DFT results

[r²SCAN] Cd2AsCl [R3m] (remark: doubtful: it includes the strain energy of another functional's geometry): ΔE_f = -0.50 eV atom⁻¹
[PBE] Al2GaYO6 [R3]: volume = 10.3 Å³ per atom
[r²SCAN] 1T-FeI2, freestanding sheet, N = 2 layers: density of states N(E) averaged over approximately E_F ± 0.2 eV = 0.978 states/eV per atom, spin polarization ratio near the Fermi energy = -100 %, largest on-site spin moment = 3.569 μB
[B3LYP] MoNa2O4 [I4_1/amd]: calculated max. energy gap near E_F = 6.260 eV, calculated electronic gap between occupied and empty levels = 6.260 eV; vs measured: MoNa2O4 (Fd-3m): optical gap = 4.57 eV (absorption edge from [F(R)hv]^2 plot, UV-Vis diffuse reflectance)
[PBEsol] GaAl5In2O12 [P1] (remark: doubtful: it includes the strain energy of another functional's geometry): energy relative to the composition-weighted average of InGa3O6 and InAl3O6 in their Cm forms = 2.452 meV per atom
[PBEsol] ZrTiO4 [Pmma], (100) surface, 3.9 Å film: E_vac − E_CBM = 4.23 eV
[r²SCAN] IrPtGe2 [Pmn21]: density of states N(E) averaged over approximately E_F ± 0.2 eV = 0.131 states/eV per atom
[PBE] tetragonal HfO2, F(O) defect, x_F = 12.5%: unit-cell edge length c = 5.200 angstrom, mean distance between the dopant and its 2 nearest neighbours = 2.214 angstrom, relative change in mean atomic volume = 0.869 %
[PET-OMat-S+D3(BJ) (machine-learned potential)] InBi2SbTe6 [Pm]: modulus of rigidity (Hill average) = 16.29 GPa, VRH Young's modulus = 43.00 GPa
[BLYP] ZrNa3F8 [Cmcm], Zr(Na)⁰ defect (site 2 of 2), 24-atom host supercell, chemical potentials taken from the elemental phases (remark: doubtful: it includes the strain energy of another functional's geometry): ΔE_f = -7.49 eV
[r²SCAN] Zr3Se4Te2 [P3m1], neutral F interstitial, 36-atom cell, from the pure elements (remark: doubtful: it includes the strain energy of another functional's geometry): ΔE_f = -2.35 eV
[r²SCAN] AlBN2, freestanding sheet (remark: doubtful: the cell and its end members may not have kept one structure): enthalpy of mixing from the two-dimensional end members BN and AlN of the same structure type = 299.0 meV per atom
[SevenNet-0 (machine-learned potential)] Nb3HfSr4O12 [P-1]: speed of sound (shear waves, polycrystal) = 3.085 km s⁻¹, Debye temperature from elastic constants = 431.5 K
[LDA] (110) B2 AlCo surface, slab thickness = 9.9 Å: calculated E_g = 0.00 eV; vs measured: bulk AlCo (Pm-3m): band gap = 0 eV (metallic, no gap)
[PBE] (11-20) AlInO3 surface [R3m], slab thickness = 9.8 Å: γ_surf = 1.17 J/m^2
[PW91] CaSO4 [P6_222], S(i)⁰ defect, 36-atom host supercell, chemical potentials taken from the elemental phases (remark: doubtful: it includes the strain energy of another functional's geometry): ΔE_f = 2.62 eV
[LDA] TiN: density of states N(E) averaged over approximately E_F ± 0.2 eV = 0.389 states/eV per atom, average band velocity magnitude at E_F = 7.495 10⁵ m/s
[HSEsol] pilsenite (Bi4Te3) [R-3m], (11-20)-oriented surface, slab thickness = 8.9 Å: E_vac − E_CBM = 4.06 eV
[r²SCAN] As2Se3, freestanding sheet: calculated max. energy gap near E_F = 0.980 eV, calculated electronic gap between occupied and empty levels = 0.980 eV
[r²SCAN] (100) Ga5NP3As surface [Imm2], slab thickness = 7.5 Å: ionization potential = 5.16 eV
[PBE] (11-20) AlGaP2 surface [R3m], slab thickness = 11.7 Å: γ_surf = 0.83 J/m^2
[SevenNet-l3i5 (machine-learned potential)] GaInMgO4 [Imma]: speed of sound (shear waves, polycrystal) = 3.383 km s⁻¹, Debye temperature from elastic constants = 491.6 K
[PET-OMat-S (machine-learned potential)] Li2AsPSe4 [Cm]: volume = 21.8 Å³ per atom
[HSE06@PBE] monoclinic Ga2O3, Hg(Ga) defect (4-fold site), x_Hg = 8.33%: calculated max. energy gap near E_F = 2.299 eV, calculated electronic gap between occupied and empty levels = 0.770 eV, total spin moment per cell = 0.979 μB, largest on-site spin moment = 0.177 μB; vs measured: undoped Ga2O3 (β, C2/m): band gap = 4.6 eV